Pb₂BiNbO₆ (P4/mmm) by r2SCAN meta-GGA → density 8.879 g/cm³, mean distance to the nearest neighbour 2.234 Å, lattice constant a 4.239 Å, lattice constant c 8.453 Å, mean distance from the Bi site to its 6 nearest neighbours 2.183 Å
CuAu-ordered CuAlS₂ by GGA-PBEsol → computed smallest direct gap 1.434 eV [experiment: CuAlS2 (chalcopyrite, I-42d): band gap = 3.6 eV]
Na2AgAsTe4 (I-4) by r2SCAN meta-GGA (remark: doubtful) → mean electronic relative permittivity 10.93, long-wavelength refractive index (mean over directions) 3.306
Sr₂PtO₄ (Cmmm) by r2SCAN meta-GGA → lowest optical phonon at the zone centre (negative if imaginary) 87.28 cm⁻¹
AuIn5 (P4/mmm) by r2SCAN meta-GGA → volume 24.4 Å³ per atom
Ni2GaSi (P63/mmc) by MACE-MPA-0 (machine-learned potential) → elastic constant C44 5.22 GPa, Poisson's ratio (Hill average) 0.404
ZrMo2N3 (R32) by MACE-MPA-0 (machine-learned potential) (remark: doubtful: it relaxed to a cell whose proportions differ from the given one's by over 8%) → formation energy -0.66 eV per atom
Ga₂Al₃N₅ (I4/mmm), +2.4% shear, axes [110] and [001] by r2SCAN meta-GGA → energy relative to the unstrained cell 4.516 meV/atom, shear stress 6.877 GPa